Simulation summary

According to GFN1-xTB (tight binding), SSeW (space group P3m1, no. 156) (+2.4% biaxial strain in the (0001) plane) has a harmonic mean of the directional hole effective masses of 0.694 mₑ, a strain energy of 13.56 meV per atom and an average in-plane stress (tensile positive) of 4.862 GPa.
At the r2SCAN level, CsF6Rb2Sc (space group I4/m, no. 87) (remark: doubtful) shows a harmonic mean of the directional hole effective masses of 3.534 mₑ.